Calculations on the reaction Mo(PhEt)2 → C16H19Mo* + H* (by C-H scission; Mo(PhEt)2 = bis(ethylbenzene)molybdenum) on clean (111) facet of Cu (lateral cell area 1.48 nm², under 10 Pa of gas) with transition-state theory on r²SCAN+rVV10 (remark: this method missed its lab check on sticking probabilities; the path was followed in a higher electronic state; the saddle may be that of another motion; with estimated vibrations) yield a log10 of the reverse rate constant in s⁻¹ (250 °C) of -3.9.
With transition-state theory on optB88-vdW//r²SCAN+rVV10, we obtain for the reaction Ru(acac)3 → Ru(acac)2* + acac* (Ru(acac)3 = tris(acetylacetonato)ruthenium) at a full inhibitor layer of aniline (bound by aniline → C6H6N* + ½ H2; 1.9 per nm²), less one molecule per cell, on bare Ru(0001) (1.57 nm² cell, gas at 10 Pa) (remark: not checked against measurements; its electronic state is in doubt; with estimated vibrations) a log10 of the reverse rate constant in s⁻¹ (250 °C) of 9.2.
With transition-state theory on rev-vdW-DF2//r²SCAN+rVV10, we obtain for the reaction MoO2Cl2 → MoO2Cl* + Cl* at a full inhibitor layer of benzaldehyde (bound by benzaldehyde → benzaldehyde*; 2.2 per nm²) on TiN(100) (clean surface) (lateral cell area 1.78 nm², under 10 Pa of gas) (remark: not checked against measurements; from a constrained structure, not a true saddle; its electronic state is in doubt; other bonds change too; the inhibitors move aside, over an unknown barrier; with estimated vibrations) a log10 of the reverse rate constant in s⁻¹ (400 °C) of 6.2.
Calculations on the reaction MoF6 → MoF5* + F* at a full inhibitor layer of butanethiol (bound by BuSH → C4H9S* + ½ H2; 6.1 per nm²) on clean (110) facet of W (lateral cell area 1.48 nm², under 10 Pa of gas) with transition-state theory on rev-vdW-DF2//r²SCAN+rVV10 (remark: not checked against measurements; each molecule is taken to wait as the bound ion; from a constrained structure, not a true saddle; other bonds change too; the inhibitors move aside, over an unknown barrier; the top may be a constrained point on the way into the layer; with estimated vibrations) yield a log10 of the reverse rate constant in s⁻¹ (400 °C) of -2.8 and a log10 of the reaction probability per collision (400 °C) of -11.7.
With transition-state theory on optB88-vdW//r²SCAN+rVV10, we obtain for the reaction O-H* + Hf(NMe2)4 → O-Hf(NMe2)3* + HNMe2 (Hf(NMe2)4 = tetrakis(dimethylamido)hafnium) at a full inhibitor layer of imidazole (bound by imidazole + OH* → C3H3N2* + H2O; 3.3 per nm²) on amorphous HfO₂ with 6.7 OH per 100 Å² of surface (lateral cell area 1.19 nm², under 10 Pa of gas) (remark: not checked against measurements; one patch of a glass that a learned potential made; with estimated vibrations) a log10 of the reverse rate constant in s⁻¹ (250 °C) of 12.6 and a log10 of the reaction probability per collision (250 °C) of 0.0.